Computed values

RPBE predicts that an ordered alloy with carbon at a site fraction x = 1/32 on the silicon sublattice of silicon (space group Fd-3m) (electrically neutral I-43m cell of Si31C, tensile test along [111], fully relaxed apart from the imposed strain) (remark: not checked against measurements; earlier instabilities weren't tested) has a change in the ideal tensile strength from the pure host's of -10.5 %.

RPBE gives an ordered alloy with calcium at a site fraction x = 1/8 on the aluminum sublattice of aluminum nitride (space group P63mc) (wurtzite structure, neutral Al7CaN8 cell of symmetry Cm, in tension along [0001], other stresses relaxed) (remark: not checked against measurements; the cell distorts with no load, and only one orientation of that was followed; earlier instabilities weren't tested) a change in the ideal tensile strength from the pure host's of -31.0 %.

DFT-r2SCAN predicts that an ordered alloy with Sn on 1 of 16 C sites in C (space group Fd-3m) (neutral C15Sn cell of symmetry F-43m, in tension along [111], other stresses relaxed) (remark: not checked against measurements; the pure host may fail in another way; earlier instabilities weren't tested) has a change in the ideal tensile strength from the pure host's of -81.0 %.